Simulation summary

α-cristobalite SiO2(101) with 4.9 Q³ silanols/nm², O atom (in C4H10InO3; bonded to O and C) of the adsorbed product of the step O-InEt2* + O3 → O-InEt(OOOEt)* (earlier: InEt3 binds at O-H and loses Et as C2H6), surface coverage 0.61 nm⁻² | HSE06 ΔSCF on r2SCAN+rVV10 geometries (remark: its lab check passed, but had no case like this; the product may have lower forms) | O 1s core ionization energy (relative to the vacuum level of the surface with no adsorbate, calibrated using one experimental peak): 539.45 eV | binding energy offset of the oxygen 1s photoemission peak from the substrate's own peak: 1.50 eV
hydroxylated anatase TiO2(001) slab with 4.7 terminally bound OH per nm² of surface, surface O atom (bonded to H and 2 Ti; 1.1 Å below the adsorbate-free surface's top heavy atom) beside intact adsorbed ClF3, surface coverage 0.78 nm⁻² | PBEsol ΔSCF on r2SCAN+rVV10 geometries (remark: its lab check passed, but had no case like this; the real surface's full reconstruction is left out; partly dissociated, with a bond stretched by over 18%) | O 1s core ionization energy (relative to the vacuum level of the surface with no adsorbate, calibrated using one experimental peak): 537.19 eV | binding energy offset of the oxygen 1s photoemission peak from the substrate's own peak: 1.51 eV
hydroxylated alpha-phase Al2O3 (0001) with 15.3 × 10¹⁴ bridging OH groups per cm², surface O atom (bonded to H and 2 Al, and to V of the adsorbate; donating 2 H bonds to O; level with the adsorbate-free surface's top heavy atom; one of 2 alike) beside the adsorbed product of the step O-H* + VOCl3 → O-VOCl2* + HCl, surface coverage 0.73 nm⁻² | PBEsol ΔSCF on r2SCAN+rVV10 geometries (remark: its lab check passed, but had no case like this; the product may have lower forms) | O 1s core ionization energy (relative to the vacuum level of the surface with no adsorbate, calibrated using one experimental peak): 535.68 eV | binding energy offset of the oxygen 1s photoemission peak from the substrate's own peak: 1.34 eV
Mo(110), with half a layer of O in threefold hollows (2×1), surface O atom (bonded to H and 2 Mo; donating an H bond to O; 0.5 Å above the adsorbate-free surface's top heavy atom) beside reacted 2,2,6,6-tetramethyl-3,5-heptanedione (enol) (split into C11H19O2 (on Mo) and H (on O)), coverage 0.55 per nm² | PBEsol ΔSCF on r2SCAN+rVV10 geometries (remark: its lab check passed, but had no case like this; other products may be lower) | O 1s core-level binding energy relative to EF (calibrated against one experimental peak): 531.42 eV
bare monoclinic-phase HfO2 (-111) substrate, surface O atom (bonded to 2 Hf, and to C of the adsorbate; level with the adsorbate-free surface's top heavy atom) beside intact adsorbed acetone, surface coverage 0.76 nm⁻² | PBEsol ΔSCF on r2SCAN+rVV10 geometries (remark: its lab check passed, but had no case like this; a bond of the surface opens) | O 1s core ionization energy (relative to the vacuum level of the surface with no adsorbate, calibrated using one experimental peak): 536.66 eV | binding energy offset of the oxygen 1s photoemission peak from the substrate's own peak: 1.01 eV
hydroxylated wurtzite ZnO(0001) (5.6 bridging OH/nm²), surface O atom (bonded to H and Zn; accepting an H bond from N, accepting an H bond from O; 0.6 Å above the adsorbate-free surface's top heavy atom; one of 2 alike) beside intact adsorbed NH3, surface coverage 0.92 nm⁻² | r2SCAN ΔSCF on r2SCAN+rVV10 geometries (remark: the slab has an unscreened polarization field; the slab's own field lowers the top's lines by roughly 0.2 eV against the substrate's; a bond of the surface opens) | O 1s core ionization energy (relative to the vacuum level of the surface with no adsorbate, calibrated using one experimental peak): 533.89 eV | binding energy offset of the oxygen 1s photoemission peak from the substrate's own peak: 0.61 eV | O 1s BE shift from the substrate line (initial-state part only): -0.66 eV
hydroxylated monoclinic ZrO2(-111), with 4.5 bridging OH per nm², O atom (bonded to H and S; donating an H bond to O) of intact adsorbed MeSO3H, coverage 0.75 per nm² | r2SCAN ΔSCF on r2SCAN+rVV10 geometries (remark: its lab check passed, but had no case like this; at best metastable, as a reacted form is lower; a bond of the surface opens) | O 1s core ionization energy (relative to the vacuum level of the surface with no adsorbate, calibrated using one experimental peak): 537.85 eV | binding energy offset of the oxygen 1s photoemission peak from the substrate's own peak: 3.19 eV | O 1s BE shift from the substrate line (initial-state part only): 1.64 eV | ΔBE_final(O 1s) vs. substrate peak: 1.55 eV
AlN(0001), with OH on three in four of the top Al atoms and H2O on the rest, surface O atom (bonded to 2 H and Al; donating 2 H bonds to O; level with the adsorbate-free surface's top heavy atom; O-Al 1.82 Å) beside reacted acetic acid (split into C2H3O2 (on Al) and H (on O)), coverage 1.00 per nm² | PBEsol ΔSCF on r2SCAN+rVV10 geometries (remark: its lab check passed, but had no case like this; the slab has an unscreened polarization field; the surface is metastable, as it has a lower form; the slab's own field lowers the top's lines by roughly 0.55 eV against the substrate's; other products may be lower) | O 1s core ionization energy (relative to the vacuum level of the surface with no adsorbate, calibrated using one experimental peak): 537.74 eV
bare Pd(111), O atom (bonded to C, and to Pd of the surface) of intact adsorbed acetic acid, coverage 0.95 per nm² | PBEsol ΔSCF on r2SCAN+rVV10 geometries | O 1s core-level binding energy relative to EF (calibrated against one experimental peak): 531.78 eV
(010)-oriented β-Ga2O3 with a hydroxylated surface (terminal OH: 5.8 × 10¹⁴ cm⁻², bridging OH: 5.8 × 10¹⁴ cm⁻²), surface O atom (bonded to 2 Ga, and to Ga of the adsorbate; 1.8 Å below the adsorbate-free surface's top heavy atom) beside the adsorbed product of the step O-GaMe2* + H2O → O-GaMe(OH)* + CH4 (earlier: GaMe3 binds at O-H and loses Me as CH4), surface coverage 0.73 nm⁻² | PBEsol ΔSCF on r2SCAN+rVV10 geometries (remark: its lab check passed, but had no case like this; the product may have lower forms) | O 1s core ionization energy (relative to the vacuum level of the surface with no adsorbate, calibrated using one experimental peak): 536.12 eV | binding energy offset of the oxygen 1s photoemission peak from the substrate's own peak: 0.35 eV
Ir(111), with a quarter layer of O in fcc hollows (2×2), O atom (bonded to H and C; donating an H bond to O) of intact adsorbed EtCOOH, coverage 0.98 per nm² | RPBE ΔSCF on r2SCAN+rVV10 geometries (remark: its lab check passed, but had no case like this; at best metastable, as a reacted form is lower) | O 1s core-level binding energy relative to EF (calibrated against one experimental peak): 533.12 eV
hydroxylated (0001) surface of hexagonal La2O3 with 10.0 OH groups per nm², surface O atom (bonded to H and La, and to Al of the adsorbate; donating an H bond to O; 0.4 Å above the adsorbate-free surface's top heavy atom) beside the adsorbed product of the step O-H* + O-AlEt2* → (O)2AlEt* + C2H6 (earlier: AlEt3 monomer binds at O-H and loses Et as C2H6), surface coverage 0.83 nm⁻² | PBEsol ΔSCF on r2SCAN+rVV10 geometries (remark: its lab check passed, but had no case like this; one of several forms of this termination; the surface is metastable, as it has a lower form; the product may have lower forms; a little less sure, as it converged slowly) | O 1s core ionization energy (relative to the vacuum level of the surface with no adsorbate, calibrated using one experimental peak): 534.68 eV
hydroxyl-terminated MgO(111) with 13.1 bridging OH groups per square nanometer, surface O atom (bonded to 2 H and 3 Mg; donating an H bond to Br, donating 2 H bonds to O; 0.2 Å above the adsorbate-free surface's top heavy atom) beside reacted HBr (split into Br (with no bond to the surface) and H (on O)), surface coverage 1.09 nm⁻² | HSE06 ΔSCF on r2SCAN+rVV10 geometries (remark: its lab check passed, but had no case like this; other products may be lower) | O 1s core ionization energy (relative to the vacuum level of the surface with no adsorbate, calibrated using one experimental peak): 536.06 eV | binding energy offset of the oxygen 1s photoemission peak from the substrate's own peak: 3.97 eV
Ti3AlC(001)/m-HfO2(001)/Ti3AlC(001) MIM structure, O atom (bonded to 3 Hf at 2.06 to 2.36 Å and 1 Ti at 2.26 Å; 3.9 Å from the defect's centre; 3.1 Å into the monoclinic HfO2(001) from the electrode's outer plane) at Cl on C's site (0.8 Å into the electrode from the electrode's outer plane) in a stack | r2SCAN ΔSCF (remark: atoms' shifts narrowly missed their lab check; one small model of the interface; includes a wider rearrangement of the stack; the stack's own moments are left out; the oxide's binding energies are probably too high) | Fermi-level-referenced O 1s binding energy (calibrated with one measured line): 531.60 eV
monoclinic HfO2(010) between platinum(111) electrodes, O atom (bonded to 1 Si at 1.68 Å and 2 Hf at 2.06 to 2.17 Å; bonded to the added Si; 3.9 Å into the monoclinic HfO2(010) from the electrode's outer plane) at Si on Hf's site (3.2 Å into the monoclinic HfO2(010) from the electrode's outer plane) in a stack | LAK ΔSCF on r2SCAN geometries (remark: atoms' shifts narrowly missed their lab check; one small model of the interface; atoms move off their sites; the oxide's binding energies are probably too high) | Fermi-level-referenced O 1s binding energy (calibrated with one measured line): 530.86 eV